crystal; symmetry; system; functional; distance from the H atom to its nearest neighbour, Al (charge -2) [Å]; displacement of the H atom from the lattice site (charge -2) [Å]
InAl₃As₄; P-43m; H(As), ordered alloy; DD-RSH-CAM; 1.59; 1.12